Calculated properties

[r2SCAN+rVV10] hydroxylated Al2O3(0001) of the α phase, with 15.3 bridging OH groups per nm², reaction O-H* + Ta(NtBu)(NMe2)3 → O-Ta(NtBu)(NMe2)2* + HNMe2 (first ligand exchange), simulation box cross-sectional area: 1.37 nm2 (remark: other bonds change too): product bond length r(Ta–O) for the newly formed bond = 1.93 Å